Within SCAN, Al4P2SbAs (space group Pm, monoclinic) (remark: doubtful: it includes the strain energy of another functional's geometry) is found to have a ΔE_mix vs. R3m Al2PAs and R3m Al2PSb of 13.15 meV atom⁻¹. Al8P4SbAs3 (space group R3m, rhombohedral) was studied in GGA-PBE (remark: doubtful: it includes the strain energy of another functional's geometry), where its ΔE_mix vs. R3m Al2PAs and R3m Al2PSb equals 8.516 meV atom⁻¹.